First-principles data

Ga2Al2AsSb3 (Fmm2) / r2SCAN / lattice parameter a: 8.543 Å / cell parameter along the b axis: 8.546 Å / unit-cell parameter c: 12.06 Å / mass density: 4.779 g/cc / mean nearest-neighbor separation: 2.551 Å